ωB97M-V/SMD//B3LYP-D4 with no outer waters gives the aqueous equilibrium [Co(H2O)6]²⁺ + CH3S⁻ ⇌ [Co(CH3S)(H2O)5]⁺ + H2O (ligand, in any protonation state: methanethiolate) (remark: this method missed its lab check; the method's mean absolute error on like measurements is 8.1 log units) a log10 of the complex formation constant at 25 °C of 13.4 and a ΔG°_rxn(25 °C) of -76.5 kJ mol⁻¹.
one-shot HSE06 on r²SCAN+rVV10 orbitals and geometries predicts that an unsupported (011) nanosheet comprising 8 cationic layers of orthorhombic Pca21-Hf₀.₅Zr₀.₅O₂ (polarized along c, alternating planes of hafnium and zirconium, 3 oxygen per 37 Å² of each face exchanged for 2 fluorine apiece) (remark: not checked against measurements; includes the effect of the field from its faces' net charge; rough, as the bare film leaves this phase) has a total-energy change per oxygen atom of the bare film replaced by 2 F, with uptake of HF and release of H₂O (exothermic if negative) of -1.522 eV.